Simulation summary

[DFT-r2SCAN] tetragonal SnInCuS₄ (P4₁22, No. 91), elements: metals: energy of the cheapest swap of two unlike atoms = 0.13 eV
[DFT-r2SCAN] monoclinic PaCa₂P₃ (C2/m, No. 12): bulk modulus = 71 GPa